{"formula": "the second transition state in the aqueous cleavage of the Si-Sn bond of SiH2(OH)-SnH3 (a cluster model of SiGeSn) by OH⁻", "case": "3 further explicit waters, etchant at 1 mol/L, associative path; at this point: Si-Sn breaks", "xc": "B3LYP-D4/C-PCM", "length of the Si–Sn bond to the leaving group [Å]": 2.779, "magnitude of the unstable-mode frequency [cm-1]": 129}